DFT results

Compound, System, Method, Remark, "TS bond distance Ti-O, shorter of the two bonds formed in the reaction [Å]", "Distance between Ti and O at the transition state, the longer of two bonds the reaction forms [Å]", "R(Ti-O) in the transition-state geometry, bond broken [Å]", Lower bound on the imaginary vibrational wavenumber of the transition state [cm-1]
adsorbate-free anatase TiO2(101), "reaction Ti(OiPr)4 → Ti(OiPr)3* + OiPr* (dissociative adsorption), in-plane supercell area 1.16 nm²", r2SCAN+rVV10, crowded by its periodic images; the saddle covers only a later part of the step, 1.87, 1.90, 2.41, 62